low-cristobalite SiO₂(101) carrying 4.9 single (Q³) SiOH groups per 100 Å², reaction Y-O-H* + InMe3 → Y-O-InMe2* + CH4 (next cycle's ligand exchange; following O-H* + YCp3 → O-Y(C5H5)2* + CpH and then O-Y(C5H5)2* + H2O → O-Y(C5H5)(OH)* + CpH and then O-Y(C5H5)(OH)* + H2O → O-Y(OH)2* + CpH; the grafted Y is bonded to three O and one OH of the surface), slab area 1.63 nm² per cell by transition-state theory on rev-vdW-DF2//r2SCAN+rVV10 (remark: r2SCAN+rVV10 missed its lab check on barriers; a surface group had already gained or lost an atom, unlike in the equation; the reference surface relaxed to a lower form; the starting fragment isn't quite the equation's) => base-10 logarithm of the forward reaction rate (s⁻¹ per vacant site) for the gaseous reactant at 1 Torr and 100 °C -1.1, base-10 logarithm of the forward reaction rate (s⁻¹ per vacant site) for the gaseous reactant at 1 Torr and 200 °C -1.0, base-10 logarithm of the forward reaction rate (s⁻¹ per vacant site) for the gaseous reactant at 1 Torr and 300 °C -0.9, base-10 logarithm of the forward reaction rate (s⁻¹ per vacant site) for the gaseous reactant at 1 Torr and 400 °C -0.8, decadic logarithm of the unimolecular rate constant (s⁻¹) for reaction of the adsorbed complex at 100 °C -1.0, decadic logarithm of the unimolecular rate constant (s⁻¹) for reaction of the adsorbed complex at 200 °C 2.0
ferroelectric orthorhombic HfO₂, strontium incorporated on the hafnium sublattice, total spin moment of 0 μB in the 0 charge state and 1 μB in the -1 charge state by HISS (remark: a lower electronic state was found; one charge is never the lowest (negative U); from an extrapolated curve; such values missed their lab check) => relaxation energy in charge state -1, from the equilibrium geometry of charge state 0 4.90 eV, Huang–Rhys factor S for relaxation in charge state -1 from the geometry of charge state 0 190